Simulation summary

- wurtzite CdS [P63mc], Mn on Cd's site: r2SCAN+rVV10 with HSE06 band edges (remark: this method missed its lab check) highest stable charge state 1 e, lowest thermodynamically stable charge state 0.00 e